Computed values

- tetragonal LaSi<sub>2</sub>Zn<sub>2</sub> (space group I4/mmm): DFT (r2SCAN) unscreened Drude plasma energy 5.29 eV, smallest eigenvalue of the unscreened plasma frequency tensor 4.13 eV, lowest volume plasmon energy E<sub>p</sub> 14.37 eV, −Re(ε)/Im(ε) at a wavelength of 633 nm 0.13, total solar absorptance of an opaque surface 41 %, visible light transmittance of a 10 nm film 25 %
- Ni8Zn (space group I4/mmm): DFT (r2SCAN) unscreened Drude plasma energy 5.81 eV, lowest volume plasmon energy E<sub>p</sub> 11.19 eV, −Re(ε)/Im(ε) at a wavelength of 633 nm 0.57, total solar absorptance of an opaque surface 28 %, visible light transmittance of a 10 nm film 22 %, energy width ΔE of the hyperbolic window 0.00 eV
- Sn3Sb (space group C222): r2SCAN+rVV10 unscreened Drude plasma energy 8.47 eV, smallest eigenvalue of the unscreened plasma frequency tensor 8.06 eV, lowest volume plasmon energy E<sub>p</sub> 14.26 eV, −Re(ε)/Im(ε) at a wavelength of 633 nm 1.4, total solar absorptance of an opaque surface 17 %, visible light transmittance of a 10 nm film 14 %
- tetragonal AlSb<sub>4</sub>SnZr<sub>10</sub> (space group I422): DFT (r2SCAN) unscreened Drude plasma energy 2.52 eV, smallest eigenvalue of the unscreened plasma frequency tensor 1.65 eV, lowest volume plasmon energy E<sub>p</sub> 17.05 eV, total solar absorptance of an opaque surface 47 %, visible light transmittance of a 10 nm film 32 %, energy width ΔE of the hyperbolic window 0.00 eV